HSE06 run on Ga-doped NiGe(101)/Ge(111) interface (Ga on Ge site), 1.79·10¹⁴ at./cm² (remark: an idealized interface; the same calculation in r2SCAN failed its lab check) finished: energy on the substitutional site in the interior of Ge relative to the main interface site = 0.86 eV, relative energy (Ge site in the 3rd Ge atomic layer vs. main interface site) = 0.66 eV, energy on the Ge site in the first atomic layer of NiGe relative to the main interface site = 0.00 eV, energy change on moving the impurity from the main interface site to the Ge site in the bulk of NiGe = 0.30 eV
HSE06 run on In in place of Si at the interface of C54-TiSi2(111) on Si(001), 1.12×10¹⁴ per cm² (remark: a nearly equal site gives another shift; an idealized interface; the same calculation in r2SCAN failed its lab check) finished: energy on the substitutional site in the interior of Si relative to the main interface site = 1.33 eV, relative energy (Si site in the 3rd Si atomic layer vs. main interface site) = 0.53 eV, energy at the substitutional site in the second Si atomic layer relative to the main interface site = 0.00 eV, energy with respect to the main interfacial site when replacing Si in the first atomic layer of silicon = 0.07 eV, ΔE(X_Si, bulk C54-TiSi2), referenced to the main interface site = 1.67 eV